Computed values

Calculations on a 2D sheet of Nb3TeI7 (P3m1) (1 monolayer) with TM (remark: doubtful) yield a conduction band minimum below the vacuum level of 4.12 eV. Calculations on Ru substituting for Si in β-Y2Si2O7 (C2/m) (16.7% Ru) with HSE06 hybrid DFT yield a calculated widest band gap in the vicinity of the Fermi level of 3.130 eV and a calculated occupied-unoccupied gap of 3.130 eV. Calculations on CaMg5AlIn (C2/c) with PET-MAD-S 1.6 (machine-learned potential) yield an E_f of -0.13 eV atom⁻¹. With HSE06 hybrid DFT, we obtain for ReOF2 (C2/m) (remark: doubtful: it includes the strain energy of another functional's geometry) an E_f of -1.79 eV atom⁻¹. With r2SCAN meta-GGA, we obtain for a Pd3AuBi2Sb6(0001) slab (R-3) (7.4 Å thick film) a specific surface energy of 0.80 J m-2. With DFT (PBEsol), we obtain for Nb substituting for Al in tau-MnAl (P4/mmm) (6.25% Nb) an electronic density of states near the Fermi level (within about 0.4 eV) of 0.635 states/eV per atom, an electron spin polarization in an energy window around EF of -44.13 %, a cell spin magnetic moment of 34.2 Bohr magnetons and a largest single-site spin moment (m_max) of 2.278 Bohr magnetons. With HSE12s, we obtain for the (010) surface of CsNa2F3 (Immm) (6.9 Å film) a calculated Eg (direct) of 6.882 eV. Calculations on a 2D sheet of SnPt2Se6 (P-31m) (1 monolayer) with r2SCAN meta-GGA yield a conduction band minimum below the vacuum level of 4.24 eV.